Within OFR2, orthorhombic Ta-Nb-Mo compound TaNb2Mo3 [Cmmm] (remark: doubtful: it includes the strain energy of another functional's geometry) is found to have a formation enthalpy of -0.15 eV/atom.

monoclinic TaVCo2Ni2Si6 [Pm] (2 + 2 superlattice) was studied in SevenNet-l3i5 (machine-learned potential), where its formation enthalpy equals -0.42 eV/atom.